First-principles data

| formula | space group | case | theory | result |
|---|---|---|---|---|
| Bi$_{2}$Sb$_{4}$SeTe$_{8}$ | Cm, #8 | biaxially strained by +4.5% in the (100) plane, cell otherwise fixed | r2SCAN+D3(BJ) | average nearest-neighbor distance 3.013 Å; shortest center-to-vertex distance in the Sb coordination polyhedron 2.721 Å; longest Sb bond length in the first coordination shell 3.294 Å |
| Mo$_{3}$S$_{8}$V | Imm2, #44 | - | optB88-vdW | average volume per atom 18.2 Å3/atom |
| Pb$_{3}$S$_{4}$Zn | R$\bar{3}$m, #166 | at p = 1 GPa | PBEsol | average volume per atom 22.6 Å3/atom |
| AlCu$_{2}$Ni | Cmmm, #65 | biaxial ε$_{∥}$ = +3%, (010) plane | PBE | average volume per atom 12.3 Å3/atom |
| CHf$_{3}$N$_{3}$Zr | R3m, #160 | uniaxial strain ε = -1% along [0001] | LDA | average volume per atom 11.5 Å3/atom |
| ordered Hf$_{0.5}$Ti$_{0.5}$Ge | Amm2, #38 | - | PBEsol | D(E) averaged from about 0.2 eV below to about 0.2 eV above E$_{F}$ 0.448 states/eV per atom; average electron speed at the Fermi level 4.077 10⁵ m/s |
| O$_{8}$Ti$_{3}$V | P$\bar{4}$m2, #115 | uniaxial strain ε = -1.5% along [001] | PBE | average volume per atom 11.4 Å3/atom |
| AlAsGaN | P3m1, #156 | - | PBEsol | a 3.564 Å; c lattice constant 5.989 Å; ρ 4.678 g/cc; average nearest-neighbor distance 2.060 Å; shortest center-to-vertex distance in the N coordination polyhedron 1.882 Å; longest N bond length in the first coordination shell 2.125 Å |